First-principles data

bare W(110), WF6 adsorbed on a full inhibitor layer of acetic acid (bound by AcOH → C2H3O2* + ½ H2; 7.4 per nm²), less one molecule per cell,, 1.48 nm² cell by r2SCAN+rVV10 (remark: the adsorbed precursor is ionized, so this holds only at about one per cell) => shortest fluorine–hydrogen distance, from the molecule to an inhibitor 2.29 angstrom, W height of the precursor above the pristine layer's top heavy atom 3.3 angstrom, net Bader charge of the adsorbed molecule -0.62 e